Simulation summary

DFT-r2SCAN predicts that Ba$_{6}$Ir$_{5}$O$_{16}$ in Cmce, orthorhombic has a net spin magnetic moment including spin–orbit interaction of 0.26 μB per formula unit.